DFT results

Calculations on CH₂C adsorbed on the (110) facet of Al₃Ti with Al as the terminating layer with optB88-vdW//rev-vdW-DF2 (remark: the same calculation in rev-vdW-DF2 missed its lab check) yield an E_f (vs. CH₄(g), H₂(g)) of 2.23 eV.
Calculations on a free pair of neutral argon and rubidium atoms (zero of energy at infinitely separated atoms, lowest electronic state obtained) with scalar-relativistic CCSD(T) (remark: not checked against measurements) yield an energy relative to the separated atoms at R = 2.6 Å of 0.744 eV, an energy relative to the separated atoms at R = 2.8 Å of 0.381 eV, an energy relative to the separated atoms at R = 3 Å of 0.203 eV, an energy relative to the separated atoms at R = 3.25 Å of 0.102 eV and an energy relative to the separated atoms at R = 3.5 Å of 0.057 eV.
With optB88-vdW//r²SCAN+rVV10, we obtain for HfCl4 adsorbed on a full inhibitor layer of 1,3-dimethylimidazol-2-ylidene (bound by IMe → C5H7N2* + ½ H2; 3.8 per nm²) on bare Ru(0001) (1.57 nm² cell) (remark: not checked against measurements) an energy of molecular adsorption, with negative values meaning bound of -0.63 eV.
Calculations on gaseous GeH2 (name: germylene) with ωB97M-V//ωB97X-D3(BJ) yield an adiabatic minus vertical energy of the cation (relaxed cation is a loose complex of fragments) of -0.69 eV and an anion relaxation energy (E_relaxed − E_neutral geometry) of -0.01 eV.
With PBEsol on HSE06 geometries, we obtain for the Ti-H pair (Ti_{Si}–Hᵢ) in β-Si₃N₄ (charge -2, spin 1/2, about Cs symmetry, nucleus: Ti with 1 H at 1.78 Å and 4 N at 1.93 to 2.07 Å, part of the defect and with the most spin) (remark: transition-metal guests' couplings missed their lab check; much of the isotropic part may be the PAW potential's error; the orbital term is left out, and may be large) an isotropic part of the ⁴⁷Ti hyperfine tensor of 27.4 MHz.
With DFT (PBEsol), we obtain for As on the Si site at the (101) twin boundary in C54 TiSi₂ (1 solute atom per 0.80 nm², axes chosen with a < b < c) (remark: not checked against measurements) a minimum segregation energy over all sites, relative to a substitutional site in bulk TiSi₂ (negative if bound) of 0.17 eV.
With HSE06 on r²SCAN geometries, we obtain for an O atom (bonded to 1 In and 2 Ga; 3.93 Å from the defect) at interstitial H (charge -1; as a hydroxyl; nearest metals In at 2.4 Å, In at 2.5 Å, In at 2.6 Å, Ga at 2.8 Å and In at 3.1 Å) in amorphous In-Ga-O with In:Ga = 2:1 (remark: such values missed their lab check; a learned potential made the glass; the structure isn't a minimum in HSE06; it may ionize in a larger cell; metals trap two of the electrons, and in HSE06 such forms are almost never as stable as charge +1) an oxygen-17 quadrupolar coupling C_Q of 4.33 MHz.
Calculations on the gas-phase ligand exchange MoH2Cp2 + SiH3N(CH3)2 → MoH(N(CH3)2)Cp2 + SiH4 with ωB97X-D3(BJ) yield a bond length r(Mo–H) (reactant 1, reacting bond) of 1.67 angstrom, a Mayer bond index for the Mo-H bond that reacts in the first reactant of 0.84, a Hirshfeld charge q_Mo in reactant 1 of 0.35 e, a Si–N interatomic distance for the bond undergoing reaction in the second reactant of 1.72 angstrom, a Si-N Mayer BO (reacting bond, reactant 2) of 1.11 and a Si Hirshfeld charge (reactant 2) of 0.34 e.
Calculations on Cr on a lattice site in Pt with DFT (PBEsol) (remark: this method missed its lab check) yield a V_rel of -2.7 Å3, a strain derivative of the formation energy under tensile biaxial strain in the (111) plane of 37 meV/% and a formation energy change per unit tensile strain under [100] uniaxial stress of 8 meV/%.
Calculations on a (100)-cut slab of B1-MgO (Fm-3m) with 8 cationic layers and vacuum on both sides (cell: 2×2, cell area: 35 Å², H₂O uptake: 2 per face per cell) with PBEsol on r²SCAN+rVV10 geometries (remark: not checked against measurements) yield an energy relative to the bulk rock salt (Fm-3m) phase and free H2O at 0 K of 47.8 meV per cation.
With r²SCAN+rVV10, we obtain for one Ne atom in porous organosilicate glass (SiCOH) with two methyl groups to three Si (modelled as Si27C18O45H54) (at one cell's lowest site, centred 3 Å from the nearest atom of the undisturbed glass, closest contact Ne to H 2.99 Å, at rest) (remark: the glass is a bond-switching model) a highest harmonic frequency from the guest-only partial Hessian of 50 cm⁻¹ and a 2nd highest harmonic vibrational wavenumber of the guest in the rigid glass of 50 cm⁻¹.
With DFT (PBEsol), we obtain for polar orthorhombic (Pca21) HfO2 with Ca on 3.12% of the cation sites and compensating vacancies on 1.56% of the O sites ((001) film at -3% biaxial strain, one quasi-random Hf31CaO63 cell, single domain, axis 1 the long one and 3 along the polarization as counted from fluorite) (remark: not checked against measurements) a stiffness tensor element c11 of 459 GPa, a stiffness tensor element c22 of 386 GPa, a stiffness tensor element c33 of 426 GPa, a stiffness tensor element c23 of 159 GPa, a stiffness tensor element c13 of 154 GPa and a stiffness tensor element c12 of 216 GPa.
With r²SCAN+rVV10//rev-vdW-DF2, we obtain for the surface reaction cyclo[C(CH₂CH₃)(SiH₂)CHCHCHCH](ads) → EtCp(ads) + SiH₂(ads) on Ru/Si-terminated RuSi(110) (CsCl structure) (remark: not checked against measurements) a reaction energy relative to isolated adsorbed species, without coadsorbate interactions of 0.39 eV.
Calculations on the equilibrium in water between reactants [B(OH)₄]⁻ + C₂H₅NO₂ and products [B(C₂H₄NO₂)(OH)₃]⁻ + H₂O (ligand, in any protonation state: glycinate) with PBE0-D3(BJ)/SMD//B3LYP-D4 with 12 explicit outer waters (remark: not checked against measurements, and ωB97M-V/SMD's mean absolute error on binding constants is 1.8 log units) yield a log10 equilibrium constant (25 °C) of -2.5.
Calculations on a-SiOC with 9% C and no H, with a single In interstitial (cell average, taking the minimum-energy configuration from each cell) with DFT (r2SCAN) (remark: not checked against measurements; the glass is a bond-switching model; charge or spin leaves the guest in some cells) yield an ε(0/+1) − Ev of 3.78 eV.
With RPBE//rev-vdW-DF2, we obtain for an adlayer of Me-amd on Sc/Si-terminated ScSi(010) (axes c < a < b) (1.6 nm² cell, Me-amd: N,N'-dimethylacetamidinate) (remark: not checked against measurements; a forced packing, past saturation) an E_f/adsorbate (mean) at 4.4 per nm², gas references CH₄, NH₃ and H₂ of 5.23 eV.
Calculations on gaseous IrCp(CO)2 (name: dicarbonyl(cyclopentadienyl)iridium) with binary-encounter-Bethe (BEB) theory on Hartree-Fock orbitals with an ωB97M-V threshold (remark: not checked against measurements; Hartree-Fock's electronic state may differ from DFT's) yield an electron-impact ionization rate constant (Maxwellian EEDF, Te = 2 eV) of 7.9e-16 m³/s, an electron-impact ionization rate constant (Maxwellian EEDF, Te = 3 eV) of 4.9e-15 m³/s, an electron-impact ionization rate constant (Maxwellian EEDF, Te = 5 eV) of 2.8e-14 m³/s and an electron-impact ionization rate constant (Maxwellian EEDF, Te = 10 eV) of 1.4e-13 m³/s.
With DFT (r2SCAN), we obtain for a single Zn impurity atom in fluorosilicate glass (FSG) (SiOF) with 7% F (total cell charge 0, mean over cells of the lowest-energy site) (remark: not checked against measurements; the glass is a bond-switching model) an E_sol vs. bulk Zn of 1.41 eV and an insertion energy relative to an isolated Zn atom of -0.06 eV.
With DFT (r2SCAN), we obtain for Ru-site W at the [1-10] symmetric tilt Σ3 (112) grain boundary in CsCl-type RuAl (preferred segregation site, areal solute density 1/0.87 nm⁻²) (remark: the host has moments that may be an artifact) a shortest W-Ru distance from the solute of 2.39 angstrom, a shortest W-Al distance from the solute of 2.62 angstrom, a Bader partial charge of the W impurity atom of -0.24 e and a W solute Voronoi volume of 14.4 Å3.
Calculations on the gas-phase dissociative electron attachment e⁻ + IrO2(OH) → IrO(OH) + O⁻ with PBE0-D3(BJ)//ωB97X-D3(BJ) (remark: not checked against measurements) yield a minimum energy thermochemically required for the reaction at 0 K of 3.14 eV.
With a collision-limit estimate on ωB97M-V//PBE0-D3(BJ), we obtain for the gas-phase reaction [Zn(OiPr)2]2 → 2 Zn(OiPr)2 (remark: not checked against measurements) a log10 of an upper bound on the high-pressure rate constant in s⁻¹ at 200 °C of 0.3, a log10 of an upper bound on the high-pressure rate constant in s⁻¹ at 300 °C of 3.8 and a log10 of an upper bound on the high-pressure rate constant in s⁻¹ at 400 °C of 6.3.
Calculations on Gd-doped wurtzite GaN with Gd on 16.7% of cation sites ((0001) film, 0% biaxial strain, one Ga₄₀Gd₈N₄₈ SQS) with DFT-LDA (remark: not checked against measurements) yield an open-circuit longitudinal sound velocity along the c axis of 6.68 km s⁻¹.
Calculations on an In atom (neighbours O at 2.14, 2.17, 2.17, 2.21, 2.28 and 2.45 Å; nearest metal Zn at 3.16 Å) in a-InGaZnO (In:Ga:Zn = 3:1:2) (melt-quench model no. 2, without defects) with HSE06 ΔSCF on r²SCAN geometries (remark: not checked against measurements; a learned potential made the glass) yield a ΔBE(In 3d) relative to the In mean in the defect-free film of 0.18 eV.
With ωB97X-D3(BJ), we obtain for gaseous AlMeBr2⁻ (doublet, anion of: dibromo(methyl)aluminium) a Hirshfeld charge q(Al) of 0.08 e, a net Hirshfeld charge on the Me ligand of -0.32 e, a Hirshfeld atomic charge of each Br of -0.38 e, a Hirshfeld spin density on Al of 0.74, a CH3 spin population (Hirshfeld) of 0.10 and a Hirshfeld spin population per Br atom of 0.08.
Calculations on the etch step (*O)3Si(OH) + HCOOH(g) → (*O)2Si(OCHO)(OH) + *OH (HCOOH breaking the Si-O back bond) on amorphous SiO₂ with a surface OH concentration of 4.1 × 10¹⁴ cm⁻² (surface Si with pre-reaction bonds to O of 1.59, 1.62, 1.64 and 1.65 Å, of which the 1.62 Å one breaks, lateral cell area 1.45 nm²) with r²SCAN+rVV10 (remark: one patch of a glass that a learned potential made; one site of one small amorphous model; the saddle may be that of another motion; the surface is metastable, as it has a lower form) yield a zero-point contribution to the activation barrier measured from the adsorbed reactant of -0.04 eV and a ZPE correction to ETS (referenced to the separated reactants) of 0.01 eV.
With r²SCAN+rVV10, we obtain for a free-standing (011) slab of polar orthorhombic (Pca21) ZrO₂ with 6 cation layers (P along c, 1 F⁻ adsorbed on the P+ surface and 1 F substituting for O on the P− surface per 38 Å²) (remark: not checked against measurements; the k-mesh can miss a band edge) an IP of the P+ surface of 8.16 eV, an ionization potential of the negatively polarized surface of 6.30 eV, a χ (P⁺ surface) of 4.19 eV, a depth of the conduction band minimum below the vacuum level of the negative polar face of 2.32 eV and a computed band-gap energy (counting any surface states) of 3.98 eV.
Calculations on the elementary step Al(C₂H₅)₂Cl* → Al(C₂H₅)₂* + Cl* on the Al-terminated (110) surface of γ-TiAl with harmonic transition-state theory on rev-vdW-DF2 (remark: this method missed its lab check on barriers; a reactant or product has no intact minimum) yield a log10 of the forward rate constant in s⁻¹ at 200 °C of 10.3, a log10 of the forward rate constant in s⁻¹ at 300 °C of 10.7, a log10 of the forward rate constant in s⁻¹ at 400 °C of 10.9 and a log10 γ at 300 °C, γ = reaction probability per gas-surface collision of 0.0.
Calculations on wurtzite Al0.75Sc0.25N with P on 2.08% of the anion sites (stress-free, one quasi-random Al36Sc12PN47 cell, single domain) with DFT (r2SCAN) (remark: not checked against measurements) yield a stiffness tensor element c11 of 325 GPa, a stiffness tensor element c12 of 146 GPa, a stiffness tensor element c13 of 122 GPa, a stiffness tensor element c33 of 251 GPa and a stiffness tensor element c44 of 104 GPa.
With PBE0-D3(BJ)/SMD//B3LYP-D4 with no outer waters, we obtain for the aqueous conversion of [Ni(C7H5N2)(H2O)5]⁺ (octahedral, triplet, ligand bound by 1 ring N) to [Ni(C7H6N2)(OH)(H2O)4]⁺ (octahedral, triplet, ligand bound by 1 ring N, protonated at ring N) (balanced by liquid water; ligand, in any protonation state: benzimidazole) (remark: not checked against measurements) a change in standard Gibbs free energy at 25 °C of 9.3 kJ/mol.
With hybrid DFT (HSE06), we obtain for oxygen-vacancy–hydrogen complex near the interface of an amorphous Al₂O₃ film on amorphous InGaZnO₄ (z = 1.6 Å into amorphous InGaZnO₄, with z = 0 at interface 2) (remark: one site in one model; includes a wider rearrangement of the stack; a lower structure may be missing; the passivant doesn't stay bonded at the defect; an unsure charge correction; its depth differs with its charge; not checked against measurements) a binding energy (positive if bound) relative to interstitial H 4.7 Å into the amorphous InGaZnO₄, Fermi level at the VBM of amorphous InGaZnO₄ of -0.43 eV, an Eb (positive if bound) vs. interstitial H 4.7 Å into amorphous InGaZnO₄, EF at mid-gap of amorphous InGaZnO₄ of -0.43 eV and an Eb (positive if bound) vs. interstitial H 4.7 Å into amorphous InGaZnO₄, EF at the conduction band minimum of amorphous InGaZnO₄ of -0.43 eV.
Calculations on aqueous [MoF2(OH)2(H2O)2] (distorted octahedral, triplet) with B3LYP-D4/C-PCM with no outer waters yield a bond distance d(O–H) for the H with the most positive atomic charge of 0.973 angstrom, a zero-point vibrational energy (ZPVE) of 210.9 kJ/mol and a Mo coordination number of 6.
Calculations on the ALD surface step HCOOH* + Cl* → HCOO* + HCl* on Mo(110) with 5.3 nm⁻² of preadsorbed Cl (1.12 nm² of surface per periodic cell) with harmonic transition-state theory on rev-vdW-DF2 (remark: this method missed its lab check on clean surfaces' barriers; an adsorbed state may be short-lived; the layer rearranges into a higher form than its reference, and a lower one may exist; only an estimate, as no saddle converged) yield a log10 of the reverse rate constant in s⁻¹ at 300 °C, per site at unit coverages of 9.9.